Computed values

formula & space group & system & functional & remark & result \\
\hline
Cs₂CaZn₂S₄ & C2/m & ε_[010] = -1%, uniaxial & SevenNet-l3i5 (machine-learned potential) & - & energy relative to the unstrained cell 0.406 meV/atom; uniaxial stress, positive in tension -0.476 GPa \\
Sr₂ZrPt₃Sb₄ & P4̄m2 & (001) plane strained biaxially by -2.4% & TM & doubtful & energy relative to the unstrained cell 8.751 meV/atom \\